optB88-vdW gives neutral antisite Mo on the P sublattice (Mo_P) in MoP (space group #194) (+1% biaxial strain in the (0001) plane, 36-atom supercell) a density of states within about 0.4 eV of the Fermi level of 0.465 states/eV per atom.

optB86b-vdW predicts that a Sb-for-Si substitution (Sb_Si) in MgLaRhSi2 (space group #119) (1 out of 10) (remark: doubtful: it includes the strain energy of another functional's geometry) has a substitution energy of 0.00 eV.

HSE06 predicts that V3Ru4Zn (space group #166) has a density of states within about 0.2 eV of the Fermi level of 0.589 states/eV per atom.

PET-OMat-S (machine-learned potential) gives Zr4NbC5 (space group I4/mmm) an elastic constant C44 of 150.5 GPa and a Poisson's ratio (Hill average) of 0.208.

rVV10 predicts that a 2D sheet of Pb2GeBr6 (space group #162) (2-layer stack) has a calculated smallest direct gap of 2.296 eV.

LDA gives the (11-20) surface of ScCuOS (space group R-3m) (3.6 Å film) (remark: doubtful: it includes the strain energy of another functional's geometry) a surface energy of 0.96 J/m2.

r2SCAN predicts that Ni substituting for Cr in HfCrAl6 (space group P4/mmm) (1 in 4) has a density of states within about 0.4 eV of the Fermi level of 0.300 states/eV per atom, a spin polarisation near the Fermi level of -22.01 %, a net spin moment of the cell of 6.464 μB and a largest spin moment on one atom of 2.869 μB.

In experiments on undoped CuGaTe2 (chalcopyrite, I-42d), the band gap is 1.24 eV. r2SCAN gives Sb substituting for Cu in chalcopyrite CuGaTe2 (space group I-42d) (1 in 8) a calculated widest gap near the Fermi level of 0.335 eV and a calculated gap between filled and empty levels of 0.000 eV.

PBEsol+D3 gives a P-for-S substitution (P_S) (next to 2 S) in KTlS3 (space group #9) (1 out of 24) a net spin moment of the cell of 1 μB and a largest spin moment on one atom of 0.360 μB.

When the (110) surface of InP (F-43m) is measured, the surface energy is 0.86 J/m² ((110) face, fracture surface energy). PET-OMat-S+D3(BJ) (machine-learned potential) gives the (1 1 0) surface of ZB InP (slab thickness = 6.2 Å) a surface energy of 0.84 J/m2.

Measurements on MnO2 (β, P42/mnm) find an electron affinity of 5.29 eV (pyrolytic, high vacuum after heat treatment). HSE06 predicts that the (1 1 0) surface of MnO2 (space group #87) (slab thickness = 6.9 Å) (remark: not the ground state) has an electron affinity of 6.85 eV.

rVV10 predicts that a 2D sheet of HfPt2S6 (space group #148) (number of layers: 1) has a formation energy of -0.72 eV/atom.

r²SCAN+D4+SOC gives ordered InP0.625As0.25Sb0.125 (space group #38) (remark: doubtful: it includes the strain energy of another functional's geometry) a formation energy of -0.33 eV/atom.

HSE06 predicts that ordered Pb2SnSTe0.5Se1.5 (space group #8) (remark: doubtful) has a hole mass (harmonic mean over directions) of 0.130 m_e.

PBEsol+DMFT gives neutral antisite Cr on the P sublattice (Cr_P) (6-fold site) in MgCr6P4 (space group #187) (simulation box of 33 atoms) a largest lasting moment of a d shell in the paramagnet of 0.688 μB and a largest instantaneous moment of a d shell of 2.061 μB.

r2SCAN gives Bi substituting for Te (next to 3 Ba, 2 Ca and 1 Sr) in Ba2SrCaTe4 (space group P2/m) (1 in 16) a lattice constant a of 8.388 Å, a lattice constant b of 4.831 Å, a lattice constant c of 8.297 Å, a mean distance from the doped site to its 6 nearest neighbours of 3.462 Å and a change in volume per atom of 0.498 %.

TM gives Zr2PdSb3 (space group P-4m2) a density of states within about 0.4 eV of the Fermi level of 0.542 states/eV per atom.

HSE06 predicts that a neutral Fe-site vacancy (V_Fe) in Zr2FeAl3 (space group #166) (simulation box of 24 atoms) has a density of states within about 0.4 eV of the Fermi level of 0.451 states/eV per atom, a spin polarisation near the Fermi level of 16.23 %, a net spin moment of the cell of 6.668 μB and a largest spin moment on one atom of 3.087 μB.

PET-OMat-S+D3(BJ) (machine-learned potential) gives KAcSeTe (space group #160) a volume of 35.7 Å³/atom.

SCAN+rVV10 gives a (0001)-cut slab of TaNb2Co9 (slab thickness of about 12 Å, indexed in the ordered cell, Co atoms nearest the surface replaced with Pt) a density of states within about 0.2 eV of the Fermi level of 0.346 states/eV per atom, a spin polarisation near the Fermi level of -61.25 % and a largest spin moment on one atom of 0.905 μB.

PBEsol gives KInF3 (space group #148) a volume of 18.4 Å³/atom.

r2SCAN gives a Ga-for-Ge substitution (Ga_Ge) in Zr4Ni7Ge6 (space group #229) (1 out of 12) a substitution energy of 0.09 eV.

HSE06 predicts that an O-for-N substitution (O_N) (next to 3 Hf and 3 Sc) in Sc5Hf3N8 (space group #166) (1 out of 16) has a substitution energy of -1.35 eV.

r2SCAN predicts that Pt5Cu (space group #12) has a lattice constant a of 12.01 Å, a lattice constant b of 2.758 Å, a lattice constant c of 5.484 Å, a density of 19.50 g/cm³, a mean distance to the nearest neighbour of 2.702 Å and a β of the conventional cell of 103.1 °.

HSE06 predicts that a neutral F self-interstitial (F_i) in Rb2PdF5 (space group #123) (simulation box of 32 atoms) has a density of states within about 0.4 eV of the Fermi level of 0.082 states/eV per atom.

OFR2 predicts that YPt6Ga (space group #123) has a density of states within about 0.4 eV of the Fermi level of 0.602 states/eV per atom.

r2SCAN gives AgBC4P2N2 (space group #35) a calculated band gap of 3.54 eV.

HSE06 gives ordered Cd0.5Hg0.5Te (space group #122) a calculated widest gap near the Fermi level of 0.656 eV and a calculated gap between filled and empty levels of 0.656 eV.

HSE06 gives the (11-20) surface of Rh2Co3Ni (space group #156) (slab thickness = 5.1 Å) (remark: doubtful: it includes the strain energy of another functional's geometry) a surface energy of 1.90 J/m2.

LDA gives the (10-10) surface of Mg2Si (space group #189) (slab thickness = 18.2 Å) a density of states within about 0.2 eV of the Fermi level of 0.215 states/eV per atom.

r2SCAN gives a neutral Ir-site vacancy (V_Ir) (site 2 of 7) in Fe3Ir13 (space group #38) (simulation box of 32 atoms) a density of states within about 0.4 eV of the Fermi level of 0.907 states/eV per atom, a spin polarisation near the Fermi level of 3.56 % and a largest spin moment on one atom of 3.262 μB.

HSE06 predicts that the (1 0 0) surface of ordered In0.6Al0.4As0.2Sb0.8 (space group #119) (slab thickness = 6.7 Å) has an ionization energy of 4.93 eV.